Simulation summary

At the harmonic transition-state theory on rev-vdW-DF2 level, SiHN(CH3)2* → SiN(CH3)2* + H* on the Si-terminated CoSi2(111) surface (remark: this method missed its lab check on barriers) shows a log10 k_f(200 °C) in s⁻¹ of 6.5, a log10 k_f(300 °C) in s⁻¹ of 7.7, a log10 k_f(400 °C) in s⁻¹ of 8.6 and a lg(k_rev/s⁻¹) at 300 °C, site-normalised, unit coverages of 6.6.
At the rev-vdW-DF2 level, the reaction CH3N(CH2)NH2* → CH3N(CH)NH2* + H* on Ru(0001) (remark: this method missed its lab check) shows an energy barrier for the surface reaction from the adsorbed initial state of 0.49 eV.
At the ωB97M-V//r2SCAN+rVV10 level, MoO2Cl2 adsorbed on a full inhibitor layer of aniline (bound by aniline + OH* → C6H6N* + H2O; 3.4 per nm²) on amorphous SiO2 surface bearing 4.1 OH groups per nm² (1.45 nm² periodic slab model) (remark: not checked against measurements; one patch of a glass that a learned potential made; the slab has a lower form) shows a molecular adsorption energy, E(surface + molecule) − E(surface) − E(molecule) of -0.63 eV.
At the transition-state theory on r2SCAN+rVV10 level, the reaction B2H6 → B2H6* (in which its B-H bond parts) on amorphous Si3N4 with 4.3 NH2 and 4.3 NH per nm² (1.16 nm² cell, gas at 10 Pa) (remark: this method missed its lab check on sticking probabilities; its edge-sharing tetrahedra may be unusually reactive; one patch of a glass that a learned potential made; the slab has a lower form) shows an Arrhenius activation energy for reaction from the adsorbed state (250 °C) of 0.10 eV, a lg(A/s⁻¹) for the forward reaction of the adsorbed reactant, T = 250 °C of 11.6, a decadic logarithm of the rate coefficient in s⁻¹ for reaction out of the adsorbed state at 250 °C of 10.6 and a lg(r_f / s⁻¹) per site, reverse reaction excluded, T = 250 °C of 3.2.
At the r2SCAN+rVV10 level, the reaction BH2* → BH* + H* (decomposition of an adsorbed fragment; the group's H moves to a surface Ge atom that is three or more bonds from its site, and its B atom bonds to a surface Ge atom that is two bonds from its site) at the two atoms of one dimer (Ge-BH2 and Ge-H) on otherwise clean Ge(001)-2×1 (2.56 nm² cell) (remark: the surface rearranged as it relaxed) shows an E_ZPE(TS) − E_ZPE(initial state) of -0.13 eV.
According to harmonic transition-state theory on optB88-vdW//rev-vdW-DF2, Al(CH3)Br* dissociation into AlBr* and CH3* on W(110) (remark: the same calculation in rev-vdW-DF2 missed its lab check on barriers; a bond is so stretched that an adsorbate may be little more than its pieces; the barrier may be far too high, as the path may not begin at the reactant's lowest pose; no saddle, as the path falls straight to the products) has a log10 k_f(200 °C) in s⁻¹ of 7.4, a log10 k_f(300 °C) in s⁻¹ of 8.1 and a log10 k_f(400 °C) in s⁻¹ of 8.6.
At the transition-state theory on rev-vdW-DF2//r2SCAN+rVV10 level, MoCl5 adsorbed on a full inhibitor layer of 1,2,4-triazole (bound by triazole → C2H2N3* + ½ H2; 5.6 per nm²) on bare TiN(100) (1.78 nm² cell) (remark: not checked against measurements; its electronic state is in doubt; with estimated vibrations) shows an Arrhenius parameter E_a of molecular desorption at 400 °C of 1.15 eV, a log10(k_des/s⁻¹) for molecular desorption at 250 °C of 8.2, a log10(k_des/s⁻¹) for molecular desorption at 400 °C of 10.7 and a log10(k_des/s⁻¹) for molecular desorption at 550 °C of 12.2.
At the LAK on r2SCAN geometries level, an O atom (bonded to 3 In and 1 Zn; to 2 In and 2 Zn without the defect; 2.83 Å from the defect) at an O vacancy holding one H (charge -1; as H on metal; the missing O was bonded to 2 In and 1 Zn; nearest metals In at 1.9 Å, In at 2.0 Å, In at 2.6 Å, Ga at 3.2 Å and Ga at 3.3 Å) in InGaZnO4 (amorphous, quench rate = 270 K/ps) (remark: such values missed their lab check; a learned potential made the glass; metals trap two of the electrons, and in HSE06 such forms are almost never as stable as charge +1; includes a lasting rearrangement of the glass) shows a ¹⁷O NMR quadrupolar coupling parameter C_Q of 3.63 MHz.
According to HSE06 on r2SCAN+rVV10 geometries, a substrate-free HfO2 film with a thickness of 2 cation layers, cut parallel to the (100) plane of the polar Pca21 crystal (polar axis along c, 2 O per surface replaced by 2 F each, per 25 Å² cell) (remark: not checked against measurements; the k-mesh can miss a band edge) has an electron affinity from the bulk CBM, averaged over both surfaces of 4.43 eV.
At the DD-PBE0 level, hydrogen interstitial (H_i) in a-In-Ga-Zn-O with In:Ga:Zn = 5:1:6 (162-atom cell, configuration 1, Fermi energy at the conduction band edge, ½H2 reference) (remark: a learned potential made the glass; not checked against measurements; includes a lasting rearrangement of the glass) shows a formation energy of the charge -1 defect at its most stable site as an OH group with two electrons trapped alongside of 0.22 eV.
At the HSE06 on r2SCAN geometries level, a Zn atom (bonded to 4 O; 2.89 Å from the defect) at interstitial H (charge -1; as a hydroxyl; nearest metals Zn at 2.4 Å, Zn at 2.7 Å, In at 2.7 Å, In at 2.7 Å and In at 2.8 Å) in amorphous In-Ga-Zn oxide (In:Ga:Zn = 1:3:6) (remark: such values missed their lab check; a learned potential made the glass; metals trap two of the electrons, and in HSE06 such forms are almost never as stable as charge +1; includes a lasting rearrangement of the glass) shows a ⁶⁷Zn quadrupolar coupling constant C_Q of 33.9 MHz.
According to PBEsol on HSE06 geometries, interstitial O next to interstitial O in HfZrO4 (space group Pc) (polar orthorhombic phase, Hf and Zr in alternate (001) planes, charge +1, spin 1/2, about C1 symmetry, nucleus: O with 2 Zr at 2.07 to 2.18 Å and 1 Hf at 2.08 Å, 2.64 Å from the atom with the most spin) (remark: this charge is never the stable one) has an a_iso(¹⁷O) of -3.60 MHz, an anisotropic ¹⁷O hyperfine coupling constant b (A∥ = a + 2b) of -3.81 MHz, a nuclear quadrupole coupling constant of ¹⁷O of 1.82 MHz and a Voronoi spin population of the atom of 0.022 electrons.
According to CCSD(T)//ωB97X-D3(BJ), gaseous OsOF2 (name: difluorooxoosmium) (remark: not checked against measurements) has a first vertical ionization energy of 10.04 eV, an adiabatic ionization potential of 9.90 eV, an electron affinity (vertical) of 1.57 eV, an EA_ad of 2.32 eV and a VDE of the anion of 3.00 eV.
At the r2SCAN+rVV10 level, the reaction Si-H* + PH3 → Si-PH2* + H2 on H-passivated Si(110) with a single H bonded to every outermost Si atom (1.25 nm² periodic slab model) shows an interatomic distance across the newly formed P–Si bond in the relaxed product of 2.28 Å.
According to transition-state theory on HSE06-D3(BJ)//r2SCAN+rVV10, the reaction CH3* + H* → CH4(g) (recombinative desorption) at two neighbouring rebonded atoms at a step's foot (Ge-CH3 and Ge-H) on otherwise H-terminated Si(001)-(2×1) with rebonded SB steps (4.73 nm² simulation cell) (remark: r2SCAN+rVV10 missed its lab check on barriers; a state with two lone dangling bonds may have a lower, spin-polarized form) has a log10[k(400 °C)/s⁻¹] of -5.2, a log10[k(600 °C)/s⁻¹] of -1.0, a log10[k(800 °C)/s⁻¹] of 1.7 and a log10[k(1000 °C)/s⁻¹] of 3.5.
At the PBEsol + a Boltzmann size-effect model level, MoPt2 (space group Immm, No. 71) ((011) single crystal, in-plane transport perpendicular to [100], fully diffuse surface scattering (p = 0)) (remark: not checked against measurements; its bulk resistivity comes from a calculation that missed its lab check; the lattice has imaginary phonons at 295 K in one or more functionals) shows a line resistivity at 295 K (5 nm CD, aspect ratio 1) of 54.9 μΩ-cm, a line resistivity at 295 K (10 nm CD, aspect ratio 1) of 38.9 μΩ-cm and a line resistivity at 295 K (20 nm CD, aspect ratio 1) of 30.9 μΩ-cm.
At the RPBE//rev-vdW-DF2 level, the bond scission of adsorbed CH3CCH that gives CH3CC* and H* on molybdenum (321) (remark: not checked against measurements) shows a Δ_rE for separately adsorbed species of -0.18 eV.
At the r2SCAN ΔSCF on r2SCAN+rVV10 geometries level, a surface Mg atom (bonded to H and 5 O; level with the adsorbate-free surface's top heavy atom; one of 2 alike) beside intact adsorbed SiH3(NiPr2) on bare MgO(100) surface (coverage 0.71 × 10¹⁴ cm⁻²) (remark: its lab check passed, but had no case like this; its calibration, in a metal, may not carry over) shows a Mg 2p3/2 core-level binding energy (CLBE, from the surface's pre-adsorption vacuum level, aligned to one measured peak) of 53.59 eV.
According to PBE0-D3(BJ)//ωB97X-D3(BJ), the gas-phase dissociation SiH(NMe2)3 → Si(NMe2)3 + H (remark: not checked against measurements) has a BDE(0 K) of 3.78 eV.
At the PBEsol + Boltzmann transport with a constant mean free path level, YMo6Se8 (space group R-3, No. 148) (r²SCAN geometry) (remark: the same calculation in r2SCAN missed its lab check; the mean Hall coefficient's sign depends on the scattering that is assumed; so anisotropic that a polycrystal's value can lie far from the mean) shows a single-band carrier concentration at 295 K from the absolute value of the mean R_H of 1.63 ×10²² cm⁻³ and a μ_H(295 K) per nm of mean free path of 0.747 cm2/V·s.
According to PBE0-D3(BJ), gaseous SeH(iBu) has a Se-H bond length (central atom to ligand) of 1.466 Å, a Se-C bond length (central atom to ligand) of 1.957 Å, a partial charge on the central Se from IAO population analysis of -0.04 e and a central-atom Se charge from Bader charge analysis of 0.15 e.
According to r2SCAN meta-GGA, an O atom (neighbours Ga at 1.86 Å (which has 5 O), Ga at 1.93 Å (4 O), Ga at 1.99 Å (4 O), Zn at 2.38 Å (5 O); 2.2 Å from the defect) at an O vacancy holding one H (charge +1; as H on metal; the missing O was bonded to 3 Ga; nearest metals Ga at 1.8 Å, Ga at 2.0 Å, Ga at 2.2 Å, Ga at 3.1 Å and Zn at 3.1 Å) in amorphous InGaZnO_x (In/Ga/Zn molar ratio 1/4/1) (remark: such values missed their lab check; a learned potential made the glass) has a ¹⁷O NMR quadrupolar coupling parameter C_Q of 5.34 MHz and an EFG tensor asymmetry of 0.25.
At the r2SCAN meta-GGA level, an Y_Si center in zircon-type HfSiO4 (remark: this charge state isn't settled) shows a d_min(Y–O), q = +3 of 2.01 Å, an Y off-site displacement, q = +3 of 1.55 Å, a d_min(Y–O), q = +2 of 2.03 Å, an Y off-site displacement, q = +2 of 1.35 Å, a d_min(Y–O), q = 0 of 2.02 Å and an Y off-site displacement, q = 0 of 0.56 Å.
At the HISS level, a Si vacancy with added 2 H near the interface of HfO2/SiO2 on Si0.75Ge0.25(001) strained to Si (3.1 Å into the Si0.75Ge0.25 from interface 1, the upper (001) face of Si0.75Ge0.25 against SiO2) (remark: one site in one model; the defect moves or rebonds away from this site; an unsure charge correction; not checked against measurements) shows a binding energy (positive if bound) relative to 2 free H atoms (Fermi level at the VBM of Si0.75Ge0.25) of 5.53 eV, a binding energy (positive if bound) relative to 2 free H atoms (Fermi level at mid-gap of Si0.75Ge0.25) of 3.19 eV and a binding energy (positive if bound) relative to 2 free H atoms (Fermi level at the CBM of Si0.75Ge0.25) of 1.13 eV.